## NiBaCsO3 in Cmce
PBE+U results
ΔHf: -1.82 eV atom⁻¹

## Os2In2O7 in Fd-3m
r²SCAN results
ΔHf: -1.36 eV atom⁻¹

## ReTaS2Te2 in P3m1
PBE+D3(BJ) results
ΔHf: -0.41 eV atom⁻¹

## GaMn5CrGe in Amm2
SCAN results
remark: doubtful: it includes the strain energy of another functional's geometry
ΔHf: -0.03 eV atom⁻¹

## HfSi2CGe2 in P3m1
r²SCAN results
remark: doubtful: it includes the strain energy of another functional's geometry
ΔHf: -0.02 eV atom⁻¹

## HfSnCu2O4 in Cm
LDA results
ΔHf: -1.75 eV atom⁻¹

## CuNbO3 in R3c
PBE results
remark: doubtful: it includes the strain energy of another functional's geometry
ΔHf: -1.88 eV atom⁻¹

## Fe17SmEr in R3m
PBE results
ΔHf: 0.00 eV atom⁻¹

## ilmenite-type MnGeO3 in R-3
r²SCAN results
ΔHf: -1.94 eV atom⁻¹

## Ga2Fe in P4/mmm
RPBE results
ΔHf: -0.09 eV atom⁻¹

## antiperovskite Sc3AlC in Pm-3m
LDA results
ΔHf: -0.64 eV atom⁻¹

## Mn4MgO8 in F-43m
LDA results
remark: doubtful: it includes the strain energy of another functional's geometry
ΔHf: -2.11 eV atom⁻¹